- gas-phase insertion reaction of SiH$_2$ with NbBr$_5$ giving Nb(SiH$_2$Br)Br$_4$: PBE0-D3(BJ)//ωB97X-D3(BJ) (remark: the same calculation in ωB97M-V missed its lab check on transition metals' reaction enthalpies; the bond is only partly broken in the product) reaction enthalpy at 298 K -249.4 kJ/mol
- MgO (Fm-3m), C on O's site, charge +4, C relaxed off the site, like an interstitial beside a vacancy, no free-carrier scattering, 1e20 defects/cm³: r2SCAN + T-matrix and Boltzmann transport (remark: this method missed its lab check on dopants that give free carriers; the defect's scattering is probably a little low) reduction of the lattice thermal conductivity at 300 K 39 %, added thermal resistivity at 300 K 12 m K/kW
- bare Si(100), with buckled dimers (p(2×2)), surface Si atom (bonded to 3 Si, and to P of the adsorbate; 0.5 Å below the adsorbate-free surface's top heavy atom) beside intact adsorbed PH3, coverage 0.85 per nm²: r2SCAN+rVV10 shortest bond length Si-Si 2.36 Å, longest bond length Si-Si 2.43 Å, bond length Si-P (to the adsorbate) 2.29 Å
- bare amorphous InGaZnO$_4$ substrate, C atom (bonded to H and 2 C, and to Zn of the surface) of intact adsorbed MgCp2, coverage 0.86 per nm²: r2SCAN+rVV10 (remark: one small patch, and a learned potential made the glass; partly dissociated, with a bond stretched by over 18%; at best metastable, as a reacted form is lower) bond length C-H 1.09 Å, shortest bond length C-C 1.43 Å, longest bond length C-C 1.44 Å, bond length C-Zn (to the surface) 2.15 Å, height above the adsorbate-free surface's top heavy atom 0.5 Å